Computed values

WC predicts that C15b Ni4MgCa (remark: doubtful: it includes the strain energy of another functional's geometry) has an E_f of -0.20 eV atom⁻¹.
PBEsol gives Ga3AlBAs5 [R3m] an E_f of -0.15 eV atom⁻¹.
MACE-MPA-0 (machine-learned potential) predicts that Ir6ZrHf2Sc3 [Cmmm] (remark: doubtful: it relaxed to a cell whose proportions differ from the given one's by over 8%) has an E_f of -0.96 eV atom⁻¹.
HSE06 predicts that In3PdIrHf3 [P-6] (remark: doubtful: it includes the strain energy of another functional's geometry) has an E_f of -0.67 eV atom⁻¹.
HSE06 gives NbRb3Se3Te [Cmc2_1] (Cm-ordered, unlike-pair fraction 40%) an E_f of -1.16 eV atom⁻¹.
r²SCAN gives Bi4Mg4Ca3BaH4 [I4mm] an E_f of -0.67 eV atom⁻¹.
PBEsol predicts that ZnMn3Ca4 [Pmm2] has an E_f of 0.39 eV atom⁻¹.
RPA@r2SCAN gives Li3O2 [R-3m] (remark: doubtful: it includes the strain energy of another functional's geometry) an E_f of -1.31 eV atom⁻¹.
PET-OMat-S (machine-learned potential) predicts that Ba2PH [P4/nmm] has an E_f of -0.76 eV atom⁻¹.
AM05 predicts that FeCr2 [P-3m1] (remark: doubtful: it includes the strain energy of another functional's geometry) has an E_f of 0.09 eV atom⁻¹.
r2SCAN+D3(BJ) predicts that LaH2Cl [R-3m] has an E_f of -1.46 eV atom⁻¹.
r²SCAN gives Co2N [Pbcn] (remark: doubtful) an E_f of 0.16 eV atom⁻¹.